First-principles data

## monoclinic potassium thallium plutonium fluoride K2TlPuF6 [No. 14]
r²SCAN+U results
average QTAIM atomic volume of K: 20.3 Å3
average QTAIM atomic volume of Tl: 31.7 Å3
average QTAIM atomic volume of Pu: 19.4 Å3
average QTAIM atomic volume of F: 18.2 Å3

## tetragonal Fr2NbSCl5 [No. 107]
r²SCAN+rVV10 results
average QTAIM atomic volume of Fr: 39.3 Å3
average QTAIM atomic volume of Nb: 11.3 Å3
average QTAIM atomic volume of S: 32.3 Å3
average QTAIM atomic volume of Cl: 31.1 Å3

## orthorhombic intermetallic Sc2Pt4GaAl [No. 38]
DFT (r2SCAN) results
average QTAIM atomic volume of Sc: 10.1 Å3
average QTAIM atomic volume of Pt: 23.3 Å3
average QTAIM atomic volume of Ga: 12.5 Å3
average QTAIM atomic volume of Al: 5.9 Å3

## monoclinic intermetallic La8CoNi2Ru [No. 10]
DFT (r2SCAN) results
average QTAIM atomic volume of La: 30.7 Å3
average QTAIM atomic volume of Co: 27.9 Å3
average QTAIM atomic volume of Ni: 30.6 Å3
average QTAIM atomic volume of Ru: 34.7 Å3

## Ca2NiRhN2 [Pmmm]
DFT (r2SCAN) results
average QTAIM atomic volume of Ca: 12.7 Å3
average QTAIM atomic volume of Ni: 17.9 Å3
average QTAIM atomic volume of Rh: 22.9 Å3
average QTAIM atomic volume of N: 13.3 Å3

## trigonal lanthanum nickel plutonium oxide LaNiPuO6 [No. 163]
r²SCAN+U results
average QTAIM atomic volume of La: 19.3 Å3
average QTAIM atomic volume of Ni: 8.8 Å3
average QTAIM atomic volume of Pu: 12.9 Å3
average QTAIM atomic volume of O: 14.5 Å3

## orthorhombic PbZn2(BO3)2 [No. 56]
DFT (r2SCAN) results
average QTAIM atomic volume of Pb: 27.4 Å3
average QTAIM atomic volume of Zn: 10.6 Å3
average QTAIM atomic volume of B: 1.6 Å3
average QTAIM atomic volume of O: 15.8 Å3

## rhombohedral calcium silver rhodium oxide Ca2AgRh3O8 [No. 160]
DFT (r2SCAN) results
average QTAIM atomic volume of Ag: 21.4 Å3
average QTAIM atomic volume of Ca: 12.5 Å3
average QTAIM atomic volume of Rh: 11.9 Å3
average QTAIM atomic volume of O: 12.3 Å3

## CrPdAl2 [P4/mmm]
DFT (r2SCAN) results
average QTAIM atomic volume of Cr: 15.7 Å3
average QTAIM atomic volume of Pd: 22.6 Å3
average QTAIM atomic volume of Al: 9.7 Å3

## tetragonal AcSbOSe2 [No. 129]
r²SCAN+rVV10 results
average QTAIM atomic volume of Ac: 22.5 Å3
average QTAIM atomic volume of Sb: 24.2 Å3
average QTAIM atomic volume of O: 13.7 Å3
average QTAIM atomic volume of Se: 32.5 Å3

## tetragonal intermetallic La2MnPt3Ga4 [No. 115]
DFT (r2SCAN) results
average QTAIM atomic volume of La: 21.4 Å3
average QTAIM atomic volume of Mn: 15.0 Å3
average QTAIM atomic volume of Pt: 25.4 Å3
average QTAIM atomic volume of Ga: 15.6 Å3

## monoclinic aluminum sulfide Al2S3 [No. 9]
DFT (r2SCAN) results
average QTAIM atomic volume of Al: 5.3 Å3
average QTAIM atomic volume of S: 32.8 Å3

## tetragonal NdCuOTe [No. 129]
DFT (r2SCAN) results
average QTAIM atomic volume of Nd: 18.1 Å3
average QTAIM atomic volume of Cu: 14.6 Å3
average QTAIM atomic volume of O: 13.5 Å3
average QTAIM atomic volume of Te: 33.2 Å3

## triclinic (C2H10N2)(C4H2O4) [No. 2]
r²SCAN+rVV10 results
average QTAIM atomic volume of C: 8.0 Å3
average QTAIM atomic volume of H: 4.2 Å3
average QTAIM atomic volume of O: 16.6 Å3
average QTAIM atomic volume of N: 12.6 Å3

## monoclinic thallium indium tungsten oxide TlInW2O8 [No. 15]
DFT (r2SCAN) results
average QTAIM atomic volume of Tl: 24.1 Å3
average QTAIM atomic volume of In: 11.8 Å3
average QTAIM atomic volume of W: 9.0 Å3
average QTAIM atomic volume of O: 12.7 Å3

## monoclinic intermetallic Ta2PdPt6 [No. 12]
DFT (r2SCAN) results
average QTAIM atomic volume of Ta: 11.9 Å3
average QTAIM atomic volume of Pd: 14.3 Å3
average QTAIM atomic volume of Pt: 17.0 Å3

## tetragonal potassium thallium iodide K4TlI5 [No. 139]
r²SCAN+rVV10 results
average QTAIM atomic volume of K: 22.8 Å3
average QTAIM atomic volume of Tl: 34.2 Å3
average QTAIM atomic volume of I: 60.4 Å3

## CaYCu2Ga4 [Amm2]
DFT (r2SCAN) results
average QTAIM atomic volume of Ca: 13.1 Å3
average QTAIM atomic volume of Y: 15.8 Å3
average QTAIM atomic volume of Cu: 17.0 Å3
average QTAIM atomic volume of Ga: 19.8 Å3

## monoclinic nickel iron telluride Ni2FeTe2 [No. 11]
DFT (r2SCAN) results
average QTAIM atomic volume of Ni: 12.7 Å3
average QTAIM atomic volume of Fe: 11.3 Å3
average QTAIM atomic volume of Te: 27.0 Å3

## orthorhombic intermetallic MgGa [No. 51]
DFT (r2SCAN) results
average QTAIM atomic volume of Mg: 6.7 Å3
average QTAIM atomic volume of Ga: 30.4 Å3

## monoclinic rubidium potassium beryllium bromide RbKBeBr4 [No. 11]
r²SCAN+rVV10 results
average QTAIM atomic volume of Rb: 29.2 Å3
average QTAIM atomic volume of K: 21.1 Å3
average QTAIM atomic volume of Be: 2.1 Å3
average QTAIM atomic volume of Br: 40.3 Å3

## rhombohedral La2GeAt2 [No. 166]
r²SCAN+rVV10 results
average QTAIM atomic volume of La: 24.6 Å3
average QTAIM atomic volume of Ge: 38.7 Å3
average QTAIM atomic volume of At: 53.0 Å3

## Ti6AuAs2 [P-62m]
DFT (r2SCAN) results
average QTAIM atomic volume of Ti: 12.2 Å3
average QTAIM atomic volume of Au: 26.8 Å3
average QTAIM atomic volume of As: 24.4 Å3

## tetragonal Y4Cu3O4S4 [No. 121]
DFT (r2SCAN) results
average QTAIM atomic volume of Y: 13.2 Å3
average QTAIM atomic volume of Cu: 12.6 Å3
average QTAIM atomic volume of O: 12.3 Å3
average QTAIM atomic volume of S: 24.6 Å3

## Ba2Tb2Mn4O11 [Ibam]
r²SCAN+U results
average QTAIM atomic volume of Ba: 21.2 Å3
average QTAIM atomic volume of Tb: 13.5 Å3
average QTAIM atomic volume of Mn: 8.3 Å3
average QTAIM atomic volume of O: 12.2 Å3

## tetragonal intermetallic Hf3CoRh2 [No. 123]
DFT (r2SCAN) results
average QTAIM atomic volume of Hf: 13.6 Å3
average QTAIM atomic volume of Co: 17.8 Å3
average QTAIM atomic volume of Rh: 21.2 Å3

## monoclinic uranium zirconium nitride UZr3N4 [No. 13]
DFT (r2SCAN) results
average QTAIM atomic volume of U: 16.6 Å3
average QTAIM atomic volume of Zr: 11.8 Å3
average QTAIM atomic volume of N: 12.3 Å3

## Hf2Ir5Si3 [Cmc21]
DFT (r2SCAN) results
average QTAIM atomic volume of Hf: 12.1 Å3
average QTAIM atomic volume of Ir: 19.5 Å3
average QTAIM atomic volume of Si: 9.2 Å3

## triclinic C11H11N3O [No. 2]
r²SCAN+rVV10 results
average QTAIM atomic volume of C: 10.3 Å3
average QTAIM atomic volume of H: 5.6 Å3
average QTAIM atomic volume of O: 17.8 Å3
average QTAIM atomic volume of N: 13.4 Å3

## C20H16Cl2O4S2 [P-1]
r²SCAN+rVV10 results
average QTAIM atomic volume of C: 10.3 Å3
average QTAIM atomic volume of H: 6.1 Å3
average QTAIM atomic volume of O: 17.6 Å3
average QTAIM atomic volume of S: 6.9 Å3
average QTAIM atomic volume of Cl: 30.6 Å3

## hexagonal Ta4AuSiC2 [No. 187]
DFT (r2SCAN) results
average QTAIM atomic volume of Ta: 12.8 Å3
average QTAIM atomic volume of Au: 22.7 Å3
average QTAIM atomic volume of Si: 17.8 Å3
average QTAIM atomic volume of C: 11.3 Å3

## CaLaAu10 [Pmmm]
DFT (r2SCAN) results
average QTAIM atomic volume of Ca: 14.9 Å3
average QTAIM atomic volume of La: 22.3 Å3
average QTAIM atomic volume of Au: 21.3 Å3